First-principles data

Formula  System  Theory  Remark  C_Q(¹⁷O) [MHz]  Electric-field-gradient (EFG) asymmetry η
amorphous InGaZnO4 (cooled at 3 K/ps)  O atom (of a hydroxyl; neighbours Ga at 2.04 Å (which has 5 O), Zn at 2.16 Å (5 O), In at 2.18 Å (6 O); H at 1.001 Å; 1.0 Å from the defect) at interstitial H (charge +1; as a hydroxyl; nearest metals Zn at 2.3 Å, Ga at 2.4 Å, Zn at 2.4 Å, In at 2.6 Å and Zn at 2.7 Å)  r²SCAN  such values missed their lab check; a learned potential made the glass  -4.57  0.83